Calculated properties

* MgZn7Se8 [F-43m], Pt on Zn's site, an ordered alloy, on the 4b site with 4 Se neighbours at a mean 2.47 Å: r²SCAN (remark: this charge state isn't settled) Bader charge of the Pt atom in charge state +1 0.19 e